Computed values

At the B3LYP-D4/C-PCM level, the aqueous oxidation of the Si-Si bond of SiH2(NH2)-SiH3 (a cluster model of silicon-rich nitride) by HO2⁻ (extra explicit H2O: 3, etchant: 1 mol/L, reaction type: multistep oxidation) (remark: this method missed its lab check; probably overstates the barrier, as another protonated group would leave first) shows a free-energy increase ΔG at 25 °C between the two states identified by ωB97M-V as setting the barrier of 39.9 kJ mol⁻¹.